First-principles data

the Au(111) (A1)/Ru(0001) (A3) heterojunction (listed from the bottom up, matched at 13:16 surface cells, strained by up to 1.4%, each crystal's close-packed rows turned from the last one's by 14°) was studied in PBEsol + Landauer transport (remark: the same calculation in r2SCAN missed its lab check; an idealized interface), where its specific resistance equals 1.36 fΩ m², its mean electron reflection probability (incident from the lower Au) equals 47.6 %, its mean electron reflection probability (incident from the upper Ru) equals 73.8 % and its Landauer conductance per area equals 0.4455 ×10¹⁵ S/m².

the symmetric tilt boundary on the (10-11) plane of hcp titanium, rotation axis [1-210] was studied in LAK + Landauer transport (remark: the same calculation in r2SCAN missed its lab check), where its specific resistance equals 1.92 fΩ m², its mean electron reflection probability equals 53.6 % and its Landauer conductance per area equals 0.2784 ×10¹⁵ S/m².

Within r2SCAN + Landauer transport, the Σ17 (410)[001] symmetric tilt grain boundary in rock-salt TiC (remark: this method missed its lab check on pure metals' clean boundaries; may not be converged) is found to have a specific resistance of 14.6 fΩ m², a mean electron reflection probability of 82.0 % and a Landauer conductance per area of 0.05597 ×10¹⁵ S/m².

the Σ13 (510)[001] symmetric tilt grain boundary in bcc W was studied in r2SCAN + Landauer transport (remark: this method missed its lab check), where its specific resistance equals 0.774 fΩ m², its mean electron reflection probability equals 40.5 % and its Landauer conductance per area equals 0.5233 ×10¹⁵ S/m².

Within LAK + Landauer transport, the D023 Al3Zr(114) / 7.7 F atoms per nm² / D023 Al3Zr(114) junction (listed from the bottom up, close-packed rows parallel, the two leads aligned) (remark: the same calculation in r2SCAN missed its lab check on sharp joins of pure metals; an idealized interface) is found to have a specific resistance of 2.90 fΩ m², a mean electron reflection probability of 52.5 % and a Landauer conductance per area of 0.1808 ×10¹⁵ S/m².

Within PBEsol + spin-orbit coupling + Landauer transport, the bcc Mo(110) / FeB-type HfSi(010) junction (listed from the bottom up, matched at 10:2 surface cells, strained by up to 2.8%, each crystal's close-packed rows turned from the last one's by 4°) (remark: the same calculation in r2SCAN missed its lab check on sharp joins of pure metals; an idealized interface; may not be converged; a lower structure may exist) is found to have a specific resistance of 7.62 fΩ m², a mean electron reflection probability (incident from the lower Mo) of 91.8 %, a mean electron reflection probability (incident from the upper HfSi) of 54.6 % and a Landauer conductance per area of 0.09610 ×10¹⁵ S/m².

Within PBEsol + Landauer transport, the (21-31) twin boundary of MoP with the WC structure (remark: the same calculation in r2SCAN missed its lab check on pure metals' clean boundaries) is found to have a specific resistance of 1.77 fΩ m², a mean electron reflection probability of 53.2 % and a Landauer conductance per area of 0.3006 ×10¹⁵ S/m².

the Ag(111) (A1)/Ru(0001) (A3) heterojunction (listed from the bottom up, matched at 12:13 surface cells, strained by up to 1.6%, each crystal's close-packed rows turned from the last one's by 16°) was studied in r2SCAN + Landauer transport (remark: this method missed its lab check; an idealized interface), where its specific resistance equals 1.92 fΩ m², its mean electron reflection probability (incident from the lower Ag) equals 58.5 %, its mean electron reflection probability (incident from the upper Ru) equals 78.5 % and its Landauer conductance per area equals 0.3573 ×10¹⁵ S/m².

Within LAK + Landauer transport, the symmetric tilt boundary on the (11-29) plane of hcp ruthenium, rotation axis [1-100] (remark: the same calculation in r2SCAN missed its lab check) is found to have a specific resistance of 0.706 fΩ m², a mean electron reflection probability of 55.3 % and a Landauer conductance per area of 0.7837 ×10¹⁵ S/m².

Within PBEsol + Landauer transport, two CsCl-type RuSi(110) electrodes joined by 6.7 F atoms per nm² (listed from the bottom up, close-packed rows parallel) (remark: the same calculation in r2SCAN missed its lab check on sharp joins of pure metals; an idealized interface; a lower structure may exist) is found to have a specific resistance of 6.15 fΩ m², a mean electron reflection probability of 73.7 % and a Landauer conductance per area of 0.1197 ×10¹⁵ S/m².

Within r2SCAN + Landauer transport, the (311) twin boundary of NiSi with the MnP structure (remark: this method missed its lab check on pure metals' clean boundaries) is found to have a specific resistance of 1.91 fΩ m², a mean electron reflection probability of 54.7 % and a Landauer conductance per area of 0.2858 ×10¹⁵ S/m².

Within LAK + Landauer transport, the Cu(111)/Ta(110)/Cu(111) heterostructure (fcc/bcc/fcc, 4 atomic planes of Ta) (listed from the bottom up, matched at 14:10:14 surface cells, strained by up to 2.1%, each crystal's close-packed rows turned from the last one's by 9° then 9°, the two leads twinned) (remark: the same calculation in r2SCAN missed its lab check on sharp joins of pure metals; an idealized interface) is found to have a specific resistance of 1.63 fΩ m², a mean electron reflection probability of 64.5 % and a Landauer conductance per area of 0.3962 ×10¹⁵ S/m².